Calculated properties

Rb<sub>2</sub>Na<sub>3</sub>Br<sub>5</sub>(010) surface in C2/m, 4.5 Å film; HSE06; ionization potential (IP): 6.64 eV
Cs3BAs2 in C2/c, (110) surface, 20.2 Å film; PBEsol; ionization potential (IP): 2.61 eV